{"formula": "the gas-phase dissociative ionization e⁻ + Mo(CO)(CNMe) → Mo(CO) + CNMe⁺ + 2 e⁻", "case": "CNMe: methyl isocyanide", "xc": "ωB97M-V//ωB97X-D3(BJ)", "remark": "not checked against measurements; a ground state's spin is unsure", "0 K thermochemical threshold energy [eV]": 13.00}
{"formula": "dissociative ionization of gaseous MoCl4Br into MoCl4 + Br⁺ + 2 e⁻ by electron impact", "xc": "ωB97M-V//ωB97X-D3(BJ)", "remark": "not checked against measurements; far from the other functionals", "0 K thermochemical threshold energy [eV]": 12.71}